First-principles data

crystal	space group	case	functional	remark	result
reaction ZrF2(NH2)(g) → ZrF(NH2)(g) + F(g)	-	-	ωB97M-V//ωB97X-D3(BJ)	not checked against measurements; a ground state's spin is unsure	energy required to break the bond at T = 0 K 7.04 eV
surface reaction Al(acac)I(ads) → Al(acac)(ads) + I(ads) on IrAl(110) (Al/Ir-terminated)	-	acac: acetylacetonate	harmonic transition-state theory on rev-vdW-DF2	this method missed its lab check on barriers; DFT didn't follow the whole path	decadic logarithm of the forward rate coefficient in s⁻¹ at 200 °C 12.2; decadic logarithm of the forward rate coefficient in s⁻¹ at 300 °C 12.6; decadic logarithm of the forward rate coefficient in s⁻¹ at 400 °C 12.9; common logarithm of the rate constant of the back reaction in s⁻¹ per site, at 300 °C and unit coverages 8.1
amorphous In-Ga-Zn-O (In:Ga:Zn = 2:1:1)	-	O atom (bonded to 2 In and 1 Ga; to 3 In and 1 Ga without the defect; 3.34 Å from the defect) at an O vacancy (charge 0; the missing O was bonded to 4 In; nearest metals In at 1.9 Å, In at 2.2 Å, In at 2.6 Å, In at 2.7 Å and Zn at 3.2 Å)	DFT (r2SCAN)	not checked against measurements; a learned potential made the glass; with the core hole its sign may differ	O 1s binding energy shift in the initial-state approximation, relative to the O mean in the pristine film 0.04 eV; initial-state oxygen 1s core-electron binding energy minus that of the same atom without the defect -0.23 eV
diamond cubic Si	Fd-3m, no. 227	Au_{Si}, charge state +1	DFT (r2SCAN)	rough, as its electronic state depends on the k-points; rough, as an atom is too loosely held to be harmonic; sensitive to a small gap between the defect's levels	on-site IFC of Au (softest axis) 7.8 eV/Å²; Au self-force constant in the principal direction of intermediate stiffness 7.8 eV/Å²; on-site IFC of Au (stiffest axis) 13.4 eV/Å²
wurtzite GaN	P63mc, no. 186	Sr_{Ga}, net magnetization 1 μB (q = 0), 0 μB (q = -1)	DD-r2SCAN	-	mass-weighted structural difference ΔQ = (Σ mi ΔR_i²)^½ between charge states 0 and -1 2.39 amu^½ Å; ΔR_max between charge states 0 and -1 0.15 angstrom
wurtzite AlN	P63mc	Zn migration by the interstitial mechanism, path: the lowest for long-range travel within one plane, charge +2	DFT-PBEsol	a rival form or path lies close; not checked against measurements	lowest eigenvalue of the saddle-point elastic dipole tensor relative to the orientation-averaged ground state (positive for lattice expansion) -0.1 eV; middle principal value of the elastic dipole difference between the transition state and the orientational average of the ground state, positive for expansion 0.3 eV; maximum eigenvalue of the elastic dipole difference P_saddle − ⟨Pgs⟩, with ⟨ ⟩ the average over orientations (positive = expansive) 9.9 eV
alpha-quartz SiO2	P3221, no. 154	N_{O}–H_{i} complex, charge +1, spin 1/2, about C1 symmetry, nucleus: O with 2 Si at 1.59 to 1.63 Å, 2.62 Å from the atom with the most spin	PBEsol on HSE06 geometries	-	a_iso(¹⁷O) -4.96 MHz; b(¹⁷O) in A∥ = a + 2b -6.73 MHz; eQV_zz/h at the ¹⁷O nucleus -4.68 MHz; atomic spin population (Voronoi partitioning) 0.039 electrons
an isolated pair of neutral Si and Nb atoms	-	lowest electronic state found, relative to the separate atoms	scalar-relativistic MP2	not checked against measurements	E_int at R = 2 Å -2.807 eV